MoTiGe$_{4}$ (C2/m, no. 12), scandium-for-titanium substitution, 1 out of 6
functional: optB88-vdW
near-Fermi-level density of states (DOS, window half-width ≈ 0.4 eV): 0.419 states/eV per atom

Ti3MoSi4 (Cmc21), neutral Mo vacancy, 32-atom cell
functional: HSE
near-Fermi-level density of states (DOS, window half-width ≈ 0.4 eV): 0.356 states/eV per atom

CoRu$_{3}$Ca$_{2}$B$_{4}$ (P$\bar{4}$m2, no. 115), palladium-for-ruthenium substitution (site 3 of 3), 1 out of 12
functional: r²SCAN
near-Fermi-level density of states (DOS, window half-width ≈ 0.4 eV): 0.393 states/eV per atom

TaCoSi (Pnma)
functional: r2SCAN+rVV10
near-Fermi-level density of states (DOS, window half-width ≈ 0.4 eV): 0.387 states/eV per atom

Hf$_{3}$MgN$_{4}$ (Pm$\bar{3}$m, no. 221), neutral magnesium vacancy, 32-atom host supercell
functional: HSE
remark: doubtful
near-Fermi-level density of states (DOS, window half-width ≈ 0.4 eV): 0.108 states/eV per atom

In$_{2}$RuY$_{6}$ (P31m, no. 157), germanium-for-indium substitution, 1 out of 6
functional: r²SCAN
near-Fermi-level density of states (DOS, window half-width ≈ 0.4 eV): 0.970 states/eV per atom

Ru$_{2}$SrSiP (I4mm, no. 107), neutral strontium vacancy, 25-atom host supercell
functional: r²SCAN
near-Fermi-level density of states (DOS, window half-width ≈ 0.4 eV): 0.458 states/eV per atom

TaSi$_{6}$C$_{7}$ (R3m, no. 160), germanium-for-carbon substitution (site 7 of 7), 3.57% Ge doping
functional: GGA-PBEsol
near-Fermi-level density of states (DOS, window half-width ≈ 0.4 eV): 0.175 states/eV per atom